DFT results

Q: What does RPBE on rescaled r2SCAN geometries give for cleavage along a (111) plane doped with S at Ir sites in Ir (space group Fm3̄m, #225) (S areal density 3.91 nm⁻², i.e. 1 per 4 in-plane primitive cells, uncharged cell, interlayer spacing 2.22 Å at the cut) (remark: not checked against measurements)?
A: The rigid ΔW_sep per S atom (doped minus pure crystal) is -1.51 eV, the peak cohesive stress in unrelaxed cleavage, approximated by the stress at r2SCAN's peak-stress opening is 28.8 GPa and the relative shift of the maximum traction from the pure-crystal value, estimated at the opening of maximum traction in r2SCAN is -22.7 %.